{"formula": "LaScO₃", "sg": "P3m1, No. 156", "case": "pressure: 4 GPa", "xc": "rSCAN", "effective mass of electrons [m₀]": 1.00}
{"formula": "Ca₄ZnO₅", "sg": "I4/mmm, No. 139", "xc": "PBE", "effective mass of electrons [m₀]": 0.46}
{"formula": "ZrSi₂N₄", "sg": "Pm, No. 6", "xc": "GFN1-xTB (tight binding)", "remark": "doubtful", "effective mass of electrons [m₀]": 3.00}
{"formula": "RbKAl2Cl8", "sg": "Cmmm", "xc": "PBEsol", "effective mass of electrons [m₀]": 0.48}
{"formula": "ZnTe", "sg": "F-43m", "xc": "PBE+D3(BJ)", "effective mass of electrons [m₀]": 0.08, "measured": "electron mass = 0.12 m_e (cubic (Td), single crystal)"}
{"formula": "KLaTi₂O₆", "sg": "P4/mmm, No. 123", "case": "constrained to the KLaHf₂O₆ lattice", "xc": "r2SCAN", "remark": "doubtful", "effective mass of electrons [m₀]": 0.77}
{"formula": "MoSe₂", "case": "two-dimensional crystal, +2.25% in-plane biaxial strain", "xc": "LDA", "effective mass of electrons [m₀]": 0.44}
{"formula": "MgTaNbO₆", "sg": "P4̄2₁m, No. 113", "case": "+3% isotropic strain within the (100) plane", "xc": "r2SCAN", "remark": "doubtful: the k-points may have missed a band edge, or a crossing of bands", "effective mass of electrons [m₀]": 1.71}
{"formula": "Mo₃WS₈", "sg": "Pmm2, No. 25", "case": "+1.6% isotropic strain within the (010) plane", "xc": "GFN1-xTB (tight binding)", "remark": "doubtful: it relaxed to a cell whose proportions differ from the given one's by over 8%", "effective mass of electrons [m₀]": 0.79}
{"formula": "Ga3AlAs3Sb", "sg": "Cm", "xc": "PBEsol", "effective mass of electrons [m₀]": 0.04}
{"formula": "Mo₄SSe₇", "sg": "Pm, No. 6", "case": "+3% isotropic strain within the (001) plane", "xc": "LDA", "effective mass of electrons [m₀]": 0.65}
{"formula": "LaBiAl₂O₆", "sg": "P4₂/mcm, No. 132", "xc": "r2SCAN", "effective mass of electrons [m₀]": 0.48}